Calculated properties

Within RPBE on r2SCAN geometries, the Ge primary knock-on atom (PKA) in ordered Si₀.₅Ge₀.₅ (space group F4̄3m) (PKA bonded to 4 Si, 144-atom supercell, T = 0 K, recoil about 3° off [1̄1̄1̄] and 3° from the direction to a bonded neighbor, impact parameter 0.1 Å with the Si atom 2.4 Å ahead, single trajectory at a PKA energy of 11.9 eV) (remark: not checked against measurements) is found to have a highest potential energy of any trajectory frame, referenced to the ideal crystal of 8.38 eV.
The Ge primary knock-on atom (PKA) in germanium (space group Fd3̄m) (PKA coordinated by 4 Ge, 144-atom supercell, 0 K, recoil direction [-1 -0.52 -0.09], 43° from the direction to a bonded neighbor, impact parameter 1.2 Å with the Ge atom 3.8 Å ahead, single trajectory, PKA energy 17.2 eV) was studied in RPBE on r2SCAN geometries (remark: not checked against measurements), where its highest potential energy of any trajectory frame, referenced to the ideal crystal equals 12.86 eV.
The As primary knock-on atom (PKA) in gallium arsenide (space group F4̄3m) (PKA coordinated by 4 Ga, 144-atom supercell, 0 K, recoil direction [-0.2 -1 -0.57], 29° from the direction to a bonded neighbor, impact parameter 1.2 Å with the Ga atom 2.1 Å ahead, single trajectory, PKA energy 22.6 eV) was studied in RPBE on r2SCAN geometries (remark: not checked against measurements), where its highest potential energy of any trajectory frame, referenced to the ideal crystal equals 16.52 eV.
The Si primary knock-on atom (PKA) in silicon (space group Fd3̄m) (PKA coordinated by 4 Si, 144-atom supercell, 0 K, recoil direction [-0.6 1 -0.49], 18° from the direction to a bonded neighbor, impact parameter 0.7 Å with the Si atom 2.2 Å ahead, single trajectory, PKA energy 14.3 eV) was studied in r2SCAN molecular dynamics, where its potential energy relative to the perfect crystal at 37.55 fs equals 7.98 eV and its potential energy relative to the perfect crystal at 55.81 fs equals 10.19 eV.
Within r2SCAN molecular dynamics, the Si primary knock-on atom (PKA) in silicon nitride (β-Si₃N₄ structure, supercell of 182 atoms at 0 K, struck atom bound to 4 N and launched with 74 eV at approx. 3° to [1̄010], 55° from the vector to a bonded atom, N at forward distance 3.2 Å and lateral offset 0.9 Å, one simulation) is found to have a potential energy relative to the perfect crystal at 413.92 fs of 26.82 eV.
The Si primary knock-on atom (PKA) in silica (α-quartz type, PKA coordinated by 4 O, 180-atom supercell, 0 K, recoil direction [-0.76 1 -0.24 0.7], 9° from the direction to a bonded neighbor, impact parameter 0.2 Å with the O atom 1.6 Å ahead, PKA energy 29.7 eV, single trajectory) was studied in RPBE on r2SCAN geometries (remark: not checked against measurements), where its highest potential energy of any trajectory frame, referenced to the ideal crystal equals 20.22 eV.
Within r²SCAN, a recoiling Al atom in AlN (space group P63mc) (wurtzite structure, bonded to 4 N, 192-atom cell at 0 K, kicked along [0.91 -0.22 -0.69 -1], 48° from pointing at a bonded neighbour, on a line that passes 0.9 Å from the N atom 4.3 Å ahead, one trajectory after a recoil of 42.8 eV) (remark: not checked against measurements) is found to have a highest potential energy of any trajectory frame, referenced to the ideal crystal of 32.44 eV.
The O primary knock-on atom (PKA) in disilicon dinitride oxide (sinoite structure, c < b < a, PKA bonded to 2 Si, 200-atom supercell, 0 K, recoil along [0.31 -1 -0.4], 80° from the direction to a bonded neighbor, impact parameter 0.8 Å with the N atom 4.1 Å ahead, single trajectory, PKA energy 13.1 eV) was studied in r2SCAN molecular dynamics, where its potential energy relative to the perfect crystal at 27.98 fs equals 10.41 eV, its potential energy relative to the perfect crystal at 42.63 fs equals 11.20 eV, its potential energy relative to the perfect crystal at 63.68 fs equals 10.62 eV, its potential energy relative to the perfect crystal at 95.26 fs equals 9.64 eV, its potential energy relative to the perfect crystal at 140.87 fs equals 10.19 eV and its potential energy relative to the perfect crystal at 211.05 fs equals 9.49 eV.
Within r2SCAN molecular dynamics, the C primary knock-on atom (PKA) in silicon carbide (space group F4̄3m) (E_recoil = 22.6 eV, single run, T = 0 K, N = 184 atoms, CN = 4 (Si), PKA direction [1 0.08 0.09], 55° off the PKA→Si bond vector, impact parameter b = 0.5 Å to C 4.3 Å ahead) is found to have a potential energy relative to the perfect crystal at 24.09 fs of 15.79 eV, a potential energy relative to the perfect crystal at 35.84 fs of 16.99 eV, a potential energy relative to the perfect crystal at 53.47 fs of 18.05 eV, a potential energy relative to the perfect crystal at 81.38 fs of 17.30 eV, a potential energy relative to the perfect crystal at 120.21 fs of 16.85 eV and a potential energy relative to the perfect crystal at 181.32 fs of 15.88 eV.
The Mo primary knock-on atom (PKA) in molybdenum disulfide (2H polytype, bonded to 6 S, 150-atom cell at 0 K, at r2SCAN+rVV10's lattice, kicked about 3° off the line of one of its bonds, towards that neighbour, 3° from pointing at a bonded neighbour, 130° from the c axis, on a line that passes 0.1 Å from the S atom 2.4 Å ahead, one trajectory after a recoil of 17.2 eV) was studied in r2SCAN molecular dynamics, where its potential energy relative to the perfect crystal at 67.49 fs equals 14.39 eV, its potential energy relative to the perfect crystal at 103.96 fs equals 13.81 eV, its potential energy relative to the perfect crystal at 151.62 fs equals 14.47 eV, its potential energy relative to the perfect crystal at 231.18 fs equals 13.75 eV and its potential energy relative to the perfect crystal at 342.65 fs equals 12.93 eV.
Within r²SCAN, the O primary knock-on atom (PKA) in hafnium oxide (192-atom monoclinic baddeleyite cell at 0 K, a < b < c setting, β = 99°, one event with 24.8 eV transferred to an atom bound to 4 Hf, knocked approximately 3° away from [010] and 48° away from a bonded neighbour, with the O atom 2.7 Å ahead lying 0.4 Å off the initial line of flight) (remark: not checked against measurements; may be off, as a trajectory didn't conserve energy well) is found to have a highest potential energy of any trajectory frame, referenced to the ideal crystal of 18.29 eV.
Within RPBE on r2SCAN geometries, the O primary knock-on atom (PKA) in alumina (corundum phase, site bonded to 4 aluminum atoms, 190-atom box at 0 K, one simulation with 24.8 eV transferred to the atom, knock-on in the [-0.77 -0.23 1 0.05] direction, 53° from head-on with a bonded neighbor, initial line of flight missing the oxygen atom 2.5 Å ahead by 0.6 Å) (remark: not checked against measurements) is found to have a highest potential energy of any trajectory frame, referenced to the ideal crystal of 19.57 eV.
Within RPBE on r2SCAN geometries, a recoiling S atom in WS2 (2H polytype, bonded to 3 W, 150-atom cell at 0 K, at r2SCAN+rVV10's lattice, kicked about 3° off the line of one of its bonds, towards that neighbour, 3° from pointing at a bonded neighbour, 47° from the c axis, on a line that passes 0.1 Å from the W atom 2.4 Å ahead, one trajectory after a recoil of 17.2 eV) (remark: not checked against measurements) is found to have a highest potential energy of any trajectory frame, referenced to the ideal crystal of 15.19 eV.
Within r2SCAN molecular dynamics, the C primary knock-on atom (PKA) in carbon (space group Fd3̄m) (PKA bonded to 4 C, 184-atom supercell, T = 0 K, recoil about 3° off [100] and 52° from the direction to a bonded neighbor, impact parameter 0.2 Å with the C atom 3.5 Å ahead, single trajectory at a PKA energy of 32.6 eV) is found to have a potential energy relative to the perfect crystal at 2.46 fs of 5.99 eV, a potential energy relative to the perfect crystal at 3.47 fs of 9.76 eV, a potential energy relative to the perfect crystal at 5.11 fs of 14.42 eV, a potential energy relative to the perfect crystal at 7.64 fs of 17.93 eV, a potential energy relative to the perfect crystal at 10.6 fs of 22.40 eV and a potential energy relative to the perfect crystal at 16.59 fs of 27.78 eV.